DFT (r2SCAN) run on monoclinic W₁₀GeSi₅ (space group C2, No. 5), Ga substituting for Si (Ga_Si) (next to 2 Ge and 8 W), 1 in 10 finished: density of states within about 0.4 eV of the Fermi energy = 0.506 states/eV per atom
hybrid DFT (HSE06) run on Ga5Al3As6Sb2 (space group Pm), Te substituting for Sb (next to 1 Al and 3 Ga), 1 in 4 finished: calculated max. energy gap near EF = 1.217 eV, calculated E_LUMO − E_HOMO = 0.000 eV
rVV10 run on rhombohedral CaI₂ (calcium iodide) (space group R3̄m, No. 166), ultrathin sheet, 2 layers finished: cleavage energy Ecl = 0.23 J m-2
r²SCAN+rVV10 run on 1T-TiTe2 (space group P-3m1), sheet, 2 layers finished: density of states within about 0.2 eV of the Fermi energy = 0.401 states/eV per atom
hybrid DFT (HSE06) run on hexagonal InGaO3 (space group P63/mmc), S substituting for O (4-fold site), 1 in 18 finished: calculated max. energy gap near EF = 2.716 eV, calculated E_LUMO − E_HOMO = 2.716 eV [measured: undoped InGaO3 (β-Ga2O3 type, C2/m): band gap 3.3 eV (approximate)]
PBEsol+SOC run on tetragonal SnNi₂Pu₂(100) (space group P4/mbm, No. 127), 3.5 Å film (remark: not the ground state) finished: density of states within about 0.2 eV of the Fermi energy = 3.173 states/eV per atom, largest local spin magnetic moment μ_spin = 4.927 μB
DFT-LDA run on VNiP (space group P-62m), neutral V-on-P antisite (9-fold site), 27-atom cell finished: density of states within about 0.4 eV of the Fermi energy = 0.999 states/eV per atom
hybrid DFT (HSE06) run on monoclinic Tl₃Cs₂Cl₅(010) (space group C2/m, No. 12), 6.8 Å film finished: mean NN distance = 3.075 Å, film thickness t from the outermost nuclear positions = 5.318 Å, shortest interatomic distance d_min = 2.862 Å
DFT (r2SCAN) run on LaScC (space group Pmmn), neutral N interstitial, 36-atom cell finished: largest atomic shift in the host crystal = 0.315 Å
DFT (r2SCAN) run on trigonal AlFeNaH₆ (space group P312, No. 149) finished: calculated max. energy gap near EF = 1.712 eV, calculated E_LUMO − E_HOMO = 1.712 eV
optPBE-vdW run on Y3Ir2Ga9 (space group C2/m), Si substituting for Ga (8-fold site), 1 in 18 finished: density of states within about 0.4 eV of the Fermi energy = 0.267 states/eV per atom
DFT (PBEsol) run on monoclinic BiGa₂Mg₄SbN₈ (space group Pm, No. 6) finished: polycrystalline shear modulus in the Voigt-Reuss-Hill approximation = 60.71 GPa, E_Hill = 157.3 GPa, frequency of the highest optical mode at Γ in the computed cell = 679.5 1/cm, formation energy referenced to the Pmc21 phases of Mg₂GaSbN₄ and Mg₂GaBiN₄ = 1.483 meV/atom, Hill-averaged Poisson ratio = 0.295, aggregate compressional wave velocity VP = 6.269 km/s
hybrid DFT (HSE06) run on VScB₄, film, in (112̄0) orientation,, about 8 Å thick finished: density of states within about 0.2 eV of the Fermi energy = 0.252 states/eV per atom
PBEsol+DMFT run on α-V2O5 (space group Pmmn) finished: largest lasting magnetic moment of any d shell in the paramagnetic regime = 0.035 μB, largest instantaneous d-electron local moment = 1.462 μB
PET-OMAD-S (machine-learned potential) run on YRh2Sn (space group P63/mmc), (10-10) surface, 7.7 Å film finished: surface energy σ = 1.71 J m-2
DFT (PBEsol) run on cubic PdPbCs₂Cl₆ (space group Fm3̄m, No. 225), neutral vacancy on the Cl sublattice (V_Cl), 40-atom cell finished: density of states within about 0.4 eV of the Fermi energy = 0.312 states/eV per atom
r²SCAN+D3(BJ) run on orthorhombic PtSc₃C (space group Imma, No. 74), neutral Pt-on-Sc antisite defect (Pt_Sc) (15-fold site), 30-atom cell, from the pure elements finished: defect formation enthalpy ΔHf = 0.12 eV
DFT (r2SCAN) run on A15 AuTa₃, Pd substituting for Ta (Pd_Ta), 1 in 24 finished: cell length a = 5.200 Å, average bond length at the dopant site (14 nearest neighbors) = 3.015 Å, ΔV_atom/V_atom = -0.630 %
EAM (force field) run on monoclinic Cu₆PdPt₅(001) (space group P2/m, No. 10), 13.0 Å film finished: surface energy σ = 2.37 J m-2
HSE12 run on RhPtPdSn (space group Pmmm) finished: density of states within about 0.4 eV of the Fermi energy = 0.570 states/eV per atom
DFT-LDA run on tetragonal Pt₃Fe₂Mo(110) (space group P4/mmm, No. 123), 7.6 Å film finished: E_vac − EF = 4.93 eV
PBEsol+DMFT run on orthorhombic Mn₃Si (trimanganese silicide) (space group Pmmn, No. 59), (100) face, 8.2 Å film finished: calculated bandgap = 0.00 eV [measured: bulk Mn3Si (Fm-3m): band gap 0 eV (metallic, no gap)]
DFT (r2SCAN) run on tetragonal Ga₂Os₂LaC (space group P4/mmm, No. 123) finished: atomic volume = 16.2 Å^3/atom
DFT-LDA run on TlGaO2 (space group Ima2), (010) surface, 8.0 Å film finished: calculated bandgap = 2.02 eV
SCAN+rVV10 run on W₅V₂, film, in (001) orientation,, about 14 Å thick ({310} on the underlying cubic axes), with Ta for the outermost W finished: E_vac − EF = 3.79 eV
DFT (r2SCAN) run on orthorhombic RbMnO₄ (rubidium permanganate) (space group Pnma, No. 62), (001) face, 11.4 Å film finished: ionisation energy = 7.63 eV
r²SCAN+D3(BJ) run on tetragonal PbYb (space group P4/mmm, No. 123), neutral vacancy on the Pb sublattice (V_Pb), 32-atom cell, Pb-rich (remark: doubtful: it includes the strain energy of another functional's geometry) finished: defect formation enthalpy ΔHf = 1.56 eV
DFT (r2SCAN) run on trigonal Pt₅S₅Se₃Te₂ (space group P3m1, No. 156), Bi substituting for Se (Bi_Se) (site 1 of 3), 1 in 9 (remark: doubtful: it includes the strain energy of another functional's geometry) finished: substitutional energy = 0.75 eV
DFT (r2SCAN) run on rhombohedral ZnFeLa₂O₆ (space group R3̄, No. 148), neutral vacancy on the O sublattice (V_O), 40-atom cell, from the pure elements finished: defect formation enthalpy ΔHf = 2.30 eV
SG4 run on tetragonal Rb₅Cl₄I(110) (space group I4/mmm, No. 139), 10.1 Å film finished: electron affinity (EA) = 1.20 eV
rVV10 run on tetragonal Ta₂S (space group P4/nmm, No. 129), ultrathin sheet, 2 layers finished: density of states within about 0.2 eV of the Fermi energy = 0.639 states/eV per atom
DFT (r2SCAN) run on tetragonal In₂PdZr (space group P4/mmm, No. 123), Ga substituting for In (Ga_In), 1 in 16 finished: cell length a = 3.218 Å, unit-cell parameter c = 7.518 Å, average bond length at the dopant site (13 nearest neighbors) = 3.021 Å, ΔV_atom/V_atom = -0.929 %